DD-PBE0 on HSE06 geometries predicts that a substitutional manganese impurity at the tin site in tetragonal rutile stannic oxide (charge -1, spin 2, about C2h symmetry, nucleus: Sn with 6 O at 2.06 to 2.10 Å, 3.66 Å from the atom with the most spin, mean of 2 alike) (remark: the isotropic part lacks core polarization) has an isotropic component of the tin-119 hyperfine tensor of -19.2 MHz and an anisotropic part (A∥ − a)/2 of the ¹¹⁹Sn hyperfine interaction of -0.79 MHz.